First-principles data

crystal & method & remark & result \\
\hline
a-Al₂₇.₃Si₁₀.₆O₆₂.₁ & r²SCAN+rVV10 & a learned potential made the glass & site-averaged Al Born charge 2.75 e; site-averaged O Born charge -1.76 e; site-averaged Si Born charge 3.22 e \\
amorphous germanium-antimony-tellurium-selenium (12 at.% Ge, 11 at.% Sb, 50 at.% Te and 27 at.% Se) & r²SCAN & a learned potential made the glass & static dielectric constant 23.789 \\
a-Zn₂₂.₉Ga₁₀.₅Al₇.₅Zr₃.₁O₅₆ & r²SCAN+rVV10 & a learned potential made the glass & Cahill minimum lattice thermal conductivity at room temperature 1.0 W/m-K; Cahill-Pohl minimum thermal conductivity at high temperature 1.2 W/m-K; longitudinal wave velocity 5.48 km s⁻¹; transverse sound velocity 2.76 km s⁻¹ \\
amorphous germanium-arsenic-selenium (44 at.% Ge, 24 at.% As and 32 at.% Se) & r²SCAN+rVV10 & a learned potential made the glass & electronic dielectric constant 13.4; static dielectric constant 19.7 \\